When CdTe (F-43m) is measured, the defect level above the valence band is 1.3 eV (for Cr, single acceptor (0/-)). Within hybrid DFT (HSE06), Cr on Cd's site in zinc-blende CdTe [F-43m] (net spin 4 μB at charge 0 and 5 μB at charge -1) is found to have a transition level above valence band (0/-1) of 1.35 eV and a transition level below conduction band (0/-1) of 0.16 eV. Within r2SCAN+rVV10, the etch step (*C)3Si• + HCl(g) → (*C)3SiCl + H(g) (the dangling bond taking Cl from HCl) on H/4H-SiC(0001) at a coverage of one H on every surface Si site (simulation box with 0.98 nm² in-plane area) (remark: on the hexagonally stacked one of this polytype's two terraces) is found to have a length of the new Si-Cl bond in the product of 2.07 Å. Within r2SCAN with half a core hole, an O atom (neighbours Ga at 1.82 Å (which has 4 O), Zn at 2.04 Å (5 O), In at 2.11 Å (6 O)) in amorphous phase of In-Ga-Zn-O with 1:3:2 cation stoichiometry (non-defective cell, melt-quench realization 5, spectrum broadened by 1 eV, photon energies calibrated using the experimental ZnO peak) (remark: such values missed their lab check; a learned potential made the glass) is found to have an onset of the O K-edge absorption (where the cross-section reaches 0.25 Mb) of 531.88 eV, a centroid of the O K-edge absorption (over 528 to 548 eV) of 538.91 eV, a peak energy of the O K-edge absorption (1st of 4 peaks) of 533.9 eV, a peak energy of the O K-edge absorption (2nd of 4 peaks) of 536.9 eV, a peak energy of the O K-edge absorption (3rd of 4 peaks) of 543.8 eV and a peak energy of the O K-edge absorption (4th of 4 peaks) of 546.8 eV. InN [P63mc] (wurtzite structure, in tension along [2-1-10], other stresses relaxed) was studied in DFT (r2SCAN), where its strain energy (at 15% tensile strain) equals 136.2 meV/atom, its strain energy (at 17.5% tensile strain) equals 176.1 meV/atom, its strain energy (at 18.7% tensile strain) equals 195.6 meV/atom and its strain energy (at 20% tensile strain) equals 216.6 meV/atom. The $\mathrm{H_{i}}$–$\mathrm{Sc_{Hf}}$ center in ordered Hf$_{0.5}$Zr$_{0.5}$O$_2$ [Pc] (polar orthorhombic phase, Hf and Zr in alternate (001) planes, charge +1, spin 1/2, about C1 symmetry, nucleus: Sc with 7 O at 2.05 to 2.32 Å and 1 H at 2.28 Å, part of the defect, 2.15 Å from the atom with the most spin) was studied in hybrid DFT (HSE06) (remark: transition-metal guests' couplings missed their lab check), where its principal ⁴⁵Sc hyperfine value (smallest in size) equals -14.9 MHz, its principal ⁴⁵Sc hyperfine value (middle in size) equals -15.0 MHz, its principal ⁴⁵Sc hyperfine value (largest in size) equals -15.9 MHz and its core-polarization part of the isotropic ⁴⁵Sc hyperfine coupling equals 1.64 MHz. Within RPBE + defect scattering theory, O at a vacancy of Pd near Pd on Al's site in Al3 Pd2 [P-3m1] (replacing one 1a Al atom) (remark: not checked against measurements; less reliable, as a host atom has left its site; probably only metastable against splitting into two defects) is found to have a residual resistivity in the dilute limit (averaged over directions) of 34.9 μΩ cm per at.%. Within RPBE//rev-vdW-DF2, the reaction Ru(CH2C(CH)CH2)(CO)3* → Ru(CO)3* + CH2C(CH)CH2* on Ru(0001) precovered with 12.6 O per nm² (slab area 1.59 × 10⁻¹⁴ cm² per cell) (remark: the barrier may be too high, as the path starts above the reactants' lowest state; it binds differently on the clean surface; the clean surface's cell may differ in width; the clean surface's value is doubtful) is found to have an energy of the transition state less that on the clean surface, both relative to the gas of 5.18 eV. Within r2SCAN+rVV10, the Bi_3 cluster on the clean wurtzite ZnO(10-10) surface (most stable 3D or vertical isomer) is found to have a shortest Bi-Bi distance within the cluster of 2.86 Å, a shortest distance to a surface O atom of 2.18 Å, a net Bader charge on the cluster of 0.49 e, a net Hirshfeld spin moment on the cluster of 0.8 μB and an adhesion energy against the free cluster frozen in this shape (positive if bound) of 2.60 eV. SiCl$_2$I$_2$* → SiClI$_2$* + Cl* on the Ni/Si-terminated NiSi(010) surface (lattice parameters b < a < c) was studied in optB88-vdW//rev-vdW-DF2 (remark: not checked against measurements), where its reaction energy (each species adsorbed separately) equals -1.35 eV. Within r2SCAN+rVV10//rev-vdW-DF2, Co(Me-amd)2 adsorbed on Co/Si-terminated CoSi(100) precovered with 3.8 I per nm² (1.56 nm² cell, Me-amd: N,N'-dimethylacetamidinate) (remark: the same calculation in rev-vdW-DF2 missed its lab check on clean surfaces; the energy of spin polarization is rev-vdW-DF2's; the search may have missed a lower arrangement of the layer; the slab's lower magnetic state isn't used; may be bound too weakly, as this method favours another spin) is found to have an adsorption energy (negative if bound) of -4.82 eV and a change in adsorption energy from the clean surface (positive if weaker) of 0.16 eV. AlH(CH$_3$)$_2$* → Al(CH$_3$)$_2$* + H* on Al-terminated RuAl(100) with 2.5 EtCp nm⁻² preadsorbed (slab area 1.61 × 10⁻¹⁴ cm² per cell) was studied in RPBE//rev-vdW-DF2 (remark: the layer rearranges into a higher form than its reference, and a lower one may exist; an adsorbed state may be short-lived; the search may have missed a lower arrangement of the layer), where its reverse activation barrier from the separately adsorbed products equals 0.13 eV. Within LAK on r2SCAN geometries, CdTe (F-43m) with Sb on 3.12% of the Te sites (4.5×10²⁰ cm⁻³) (periodic array of neutral dopants, at the undoped r2SCAN+rVV10 lattice, no spin-orbit coupling) (remark: the same calculation in HSE06 missed its lab check) is found to have a rise of the absorption edge (undoped host with as many holes in rigid bands) of 0.250 eV, an optical effective mass (undoped host with as many holes in rigid bands) of 0.619 m_e and a unscreened plasma energy (undoped host with as many holes in rigid bands) of 1.00 eV. A vanadium dopant on an As site in alpha-arsenic telluride (4i Wyckoff site, 6 Te neighbours, mean distance 2.87 Å) was studied in DD-RSH-CAM (remark: this method missed its lab check), where its highest stable charge equals 0.00 e and its lowest stable charge equals -1 e. Within r2SCAN+rVV10, Br-covered Pd(111) at a coverage of 1.3 Br atoms/nm², starting from the clean surface (periodic surface cell, 0.79 nm² in area) (remark: from a provisional projection; its electronic state is in doubt; r2SCAN+rVV10's magnetism here may be an artefact) is found to have a mean Br-Pd ICOHP (added Br bonded to 3 Pd, in an fcc hollow) of -1.59 eV and a mean Br-Pd bond order ICOBI (added Br bonded to 3 Pd, in an fcc hollow) of 0.26. In the lab, Co (phase not stated) shows a work function of 5 eV (clean surface in vacuum). Within RPBE on rescaled PBEsol geometries, a (30-32)-oriented surface of cobalt (Co) [P6$_3$/mmc] (vicinal, unreconstructed, terrace plane: (10-11), terrace termination: short d$_{12}$, edge termination: 2nd lowest PBEsol energy, min. CN: 6 (Co)) (remark: not checked against measurements) is found to have a work function of 4.3 eV. The etch step (*C)2(*CH)CH + CF3(g) → (*C)2(*CH)C• + CHF3(g) (CF3• taking H) on diamond(100)-(2×1), with one H on each dimer atom (1.01 nm² cell) was studied in HSE06-D3(BJ)//r2SCAN+rVV10 (remark: not checked against measurements), where its adsorption energy before reaction (negative if bound) equals -0.13 eV, its reaction energy (from the separated reactants to the separated products) equals -0.05 eV, its reaction energy (from the separated reactants to the adsorbed products, before desorption) equals -0.33 eV and its desorption energy of the gaseous product equals 0.27 eV. The band of the rock of GeH3 bonded to Si (mixed with the motion of the slab's own bonds; 4 modes per cell) at the reacting site after the step Ge2H6(g) → GeH3* + GeH3* (at two neighbouring top atoms (bare Si and bare Si)) on otherwise hydrogen-covered silicon (111) face (computational cell 1.2 nm² in area) was studied in DFT (PBEsol) (remark: not checked against measurements; the product may have lower forms; less sure, as it couples to atoms that were held; rough, from few k-points), where its infrared intensity (per cell, summed over both in-plane directions) equals 15 km/mol. Within RPBE//rev-vdW-DF2, the reaction AlH2(EtCp)* → AlH(EtCp)* + H* on Al-terminated Ni2Al3(10-11) (remark: an adsorbate's ring lies on the surface, and has nearly left its metal; the top lies below the separated reactants or products) is found to have an activation barrier from the adsorbed reactant of -0.45 eV. Within hybrid DFT (HSE06), an O vacancy with 2 N in place of 2 O beside it near the interface of amorphous Al2O3 on amorphous InGaZnO4 (5.1 Å into the amorphous Al2O3 from interface 1) (remark: one site in one model; a metastable level; the defect moves or rebonds away from this site; includes a wider rearrangement of the stack; an unsure charge correction; this method missed its lab check) is found to have a transition level above valence band of amorphous InGaZnO4 (+5/+4) of 2.59 eV. Within rev-vdW-DF2 with HSE06 band edges, $\mathrm{Cd_{Al}}$ in ordered Ga$_{0.75}$Al$_{0.25}$P [P-43m] (ordered alloy, elemental reference states for all atomic chemical potentials) (remark: not checked against measurements) is found to have a formation energy with Fermi level in mid gap of 1.59 eV and a most stable charge with Fermi level in mid gap of -1 e. Within r2SCAN-D4//ωB97X-D3(BJ), the reactant complex of the gas-phase ligand exchange Ir(cod)Cp + AlH3 → IrH(cod) + AlH2Cp (singlet; cod: 1,5-cyclooctadiene) (remark: not checked against measurements) is found to have an enthalpy at 298 K relative to the separated reactants of -63.2 kJ/mol. a (111)-stacked superlattice of perovskite-structured SrZrO$_3$ and BaZrO$_3$ (1 and 1 cation planes in turn, stress-free, space group Pmn21) was studied in r2SCAN+rVV10 (remark: not checked against measurements), where its share of O in the valence band edge equals 0.97, its share of Zr in the conduction band edge equals 0.86 and its share of O in the conduction band edge equals 0.07. Within HSE06 ΔSCF on r2SCAN+rVV10 geometries, a surface F atom (bonded to Al; 0.1 Å below the adsorbate-free surface's top heavy atom; one of 5 alike) beside intact adsorbed pyridine on AlN(0001) with 3/4 ML of F (1 ML = one per top-layer Al atom) (surface coverage 1.00 nm⁻²) (remark: its lab check passed, but had no case like this; the slab has an unscreened polarization field; the slab's own field lowers the top's lines by roughly 0.55 eV against the substrate's; a bond of the surface opens) is found to have a core-level F 1s binding energy (from the vacuum level of the adsorbate-free surface, calibrated to one measured line) of 690.14 eV. a Si dangling bond (backed by two O and one Si) with added SH near the interface of SiO2 on Si(001) (model 2) (0.9 Å into the amorphous SiO2 from interface 1) was studied in hybrid DFT (HSE06) (remark: one site in one model; the defect moves or rebonds away from this site; the site was built around H, so may be tight; a lower structure may be missing; its depth differs with its charge; not checked against measurements), where its binding energy (positive if bound) relative to a free SH radical (Fermi level at the VBM of Si) equals 1.62 eV, its binding energy (positive if bound) relative to a free SH radical (Fermi level at mid-gap of Si) equals 2.18 eV and its binding energy (positive if bound) relative to a free SH radical (Fermi level at the CBM of Si) equals 2.75 eV.